First-principles data

At the r²SCAN+rVV10 level, a top Mg atom (originally bonded to 5 O) carrying 1 CH3COO (the surface has 1 H on its O atoms) on clean MgO(100) surface (1.41 nm² cell) shows a Mg Bader charge of 1.75 e, a total Bader charge on the ligands of -0.89 e, an outward movement of the Mg atom of 0.18 Å, a shortest surface bond of the Mg atom of 2.03 Å and a no. of Mg-surface bonds left of 5. According to hybrid DFT (HSE06), Cu_Mo defect in a free-standing 2H-MoTe₂ monolayer (remark: the spin is unsure; such sites, shapes and spins missed their lab check) has a M_tot (spin only, q = +2) of 3 μB and a M_tot (spin only, q = +1) of 4 μB.